First-principles data

DFT-r2SCAN run on Ni3Si2 [Fdd2] finished: interband ε2 (0.5 eV) = 35, interband ε2 (0.75 eV) = 47, interband ε2 (1 eV) = 40, interband ε2 (1.25 eV) = 31, interband ε2 (1.5 eV) = 30, interband ε2 (2 eV) = 21
DFT-r2SCAN run on Ca3GeN [Pm-3m] finished: log moment slope with log volume = 2.11, hydrostatic bulk modulus = 60.5 GPa
r2SCAN+rVV10 shifted to the HSE06 gap run on C4H9N4Sb [P-1] finished: onset of direct absorption at 1 per μm = 3.77 eV, calculated onset above band gap = 0.24 eV, onset of direct absorption at 10 per μm = 4.77 eV, direct absorption at 589 nm = 0.00 per μm, efficiency of an ideal solar cell 0.5 μm thick by direct absorption = 0.4 %
r2SCAN+rVV10 run on Cs2VTe2Se [C2/m] finished: nearest neighbours (V–Se) = 2.36 Å, nearest neighbours (V–Te) = 2.50 Å, nearest neighbours (Cs–Se) = 3.71 Å, nearest neighbours (Cs–Te) = 3.76 Å